| formula | case | functional | remark | magnetic moment of the Mn solute [μB] |
|---|---|---|---|---|
| Mn solute at the (10-11)[1-210] STGB in hcp Ru | substitutional at Ru site, 1.52 solute atoms/nm² | GGA-PBEsol | the functionals differ on the solute's moment | 1.36 |
| Mn at the Σ3(111)[1-10] coherent twin boundary in fcc Cu | substitutional at Cu site, 6.02 solute atoms/nm² | DFT-LDA | the solute's site lies off the boundary plane | 3.21 |